First-principles data

gaseous Sr(allyl), name: (allyl)strontium
functional: ωB97M-V without VV10//ωB97X-D3(BJ)
dipole moment: 1.51 D